Simulation summary

When Sn3Br4I2 [P-3m1] ((0001) biaxial strain, ε = -2%) is calculated with r2SCAN+rVV10, the relative change in the (0001) interplanar spacing is 2.357 %.
When ordered W0.5Mo0.5O3 [R3m] ((0001) biaxial strain, ε = -1.5%) is calculated with HSE06 hybrid DFT, the relative change in the (0001) interplanar spacing is 1.406 %.